{"compound": "NaMnP", "space_group": "P4/nmm", "method": "revPBE", "magnetization M [Bohr magnetons per atom]": 0.44}
{"compound": "CaPbTi2O6", "space_group": "P4mm", "system": "+0.75% uniaxial strain along [110]", "method": "PBE", "hole eff. mass (directional harmonic avg.) [m₀]": 0.539, "energy relative to the unstrained structure [meV/atom]": 0.307, "applied uniaxial stress (σ > 0 for tension) [GPa]": 0.960}
{"compound": "NbWCN", "space_group": "Pmn21", "method": "PBE", "remark": "doubtful: it includes the strain energy of another functional's geometry", "ΔE relative to the Cm configuration [meV/atom]": -11.54}
{"compound": "SnV3Ge4", "space_group": "P-43m", "system": "in the unit cell of SnSi3Ge4", "method": "PBEsol", "magnetization M [Bohr magnetons per atom]": 0.35}
{"compound": "InGa5NAs5", "space_group": "P3m1", "method": "PBE", "density of states within about 0.4 eV of the Fermi energy [states/eV per atom]": 0.088}
{"compound": "GeSb2STe3", "system": "sheet", "method": "PBE", "theoretical bandgap [eV]": 0.29}
{"compound": "MnZnPBr", "space_group": "R3m", "method": "LDA", "remark": "doubtful", "density of states within about 0.2 eV of the Fermi energy [states/eV per atom]": 0.235, "spin polarization around the Fermi energy [%]": -29.07}
{"compound": "Bi5Sb3", "space_group": "R3m", "method": "r2SCAN", "atomic volume [A^3/atom]": 35.0}
{"compound": "Ga2AlPAs2", "space_group": "P3m1", "system": "+1.5% biaxial strain parallel to (11-20), zero out-of-plane strain", "method": "HSE06@PBE", "theoretical bandgap [eV]": 1.58}
{"compound": "Re2S3Se", "space_group": "P-6m2", "method": "SevenNet-0 (machine-learned potential)", "remark": "doubtful: it includes the strain energy of another functional's geometry", "enthalpy of formation [eV/atom]": -0.31}
{"compound": "Hf3B2", "space_group": "P63/mmc", "method": "PBE", "enthalpy of formation [eV/atom]": -0.30}
{"compound": "In2GaAlO6", "space_group": "P-6m2", "system": "biaxially strained by -0.5% in the (0001) plane", "method": "PBE", "static dielectric constant κ": 11.8}
{"compound": "GeSi2O6", "space_group": "C222", "system": "uniaxial strain ∥ [010]: +1%", "method": "rigid-ion Morse (force field)", "atomic volume [A^3/atom]": 14.9}
{"compound": "PbCdTe2", "space_group": "R-3m", "method": "PET-OMat-S (machine-learned potential)", "atomic volume [A^3/atom]": 32.0}
{"compound": "Sn6GeSi9", "space_group": "R3m", "system": "-0.5% uniaxial strain along [11-20]", "method": "PBEsol", "energy relative to the unstrained structure [meV/atom]": 0.073, "applied uniaxial stress (σ > 0 for tension) [GPa]": -0.257}
{"compound": "RuCoPtAg", "space_group": "Pmmm", "method": "MACE-MPA-0 (machine-learned potential)", "bulk modulus B [GPa]": 192}